DFT results

## a-InGaZnO$_{4}$ at a low density of 5.53 g/cm³, O atom (bonded to 2 In and 1 Zn; to 3 In and 1 Zn without the defect; 2.26 Å from the defect) at an O vacancy (charge 0; the missing O was bonded to 3 In and 1 Ga; nearest metals In at 2.2 Å, Ga at 2.2 Å, In at 2.4 Å, In at 2.8 Å and In at 3.0 Å)
HSE06 on r2SCAN geometries results
remark: such values missed their lab check; a learned potential made the glass; the sign means little, as η is near 1
quadrupole coupling C_Q of ¹⁷O: 4.68 MHz